Computed values

- Ca3MgIn4 in P4/mmm, no. 123: DFT-PBEsol compression modulus 39 GPa
- TaNb2Ge2 in P4/mbm, no. 127: PET-OMAD-S (machine-learned potential) compression modulus 178 GPa
- Mg2CdO3 in C2/c, no. 15: MACE-MPA-0 (machine-learned potential) compression modulus 135 GPa
- MnPd4Zn3 in Pmmm: DFT-HSE06 compression modulus 139 GPa
- ScHfPt4Si2 in Amm2, no. 38: PET-OMAD-S (machine-learned potential) compression modulus 195 GPa
- Cd2I3Br in Pm, no. 6: rVV10 (remark: doubtful: it relaxed to a cell whose proportions differ from the given one's by over 8%) compression modulus 20 GPa
- Zr6Co4AgAu in I4/mmm, no. 139: EAM (force field) compression modulus 130 GPa
- SrHfB2C2 in P-3m1, no. 164: PET-MAD-S 1.6 (machine-learned potential) compression modulus 196 GPa
- Hf8AlGa3N4 in R-3m: PET-OMat-S (machine-learned potential) compression modulus 148 GPa
- In2Al5GaP6Sb2 in Cm, no. 8: PET-OMAD-S (machine-learned potential) compression modulus 68 GPa
- NbIr3 in P63/mmc, no. 194: DFT-r2SCAN compression modulus 338 GPa
- K3Ag2AuAs2 in C2/m, no. 12: DFT-r2SCAN compression modulus 27 GPa
- TaNbMoS5Se in P1, no. 1: r2SCAN+D3(BJ) compression modulus 54 GPa
- Y3Sc2InN6 in C2/m, no. 12: PET-OMat-S (machine-learned potential) compression modulus 165 GPa
- Zr2NbBi in P4/mmm, no. 123: MACE-MPA-0 (machine-learned potential) compression modulus 82 GPa
- Ti3MoN2 in C2/m, no. 12: DFT-PBEsol compression modulus 210 GPa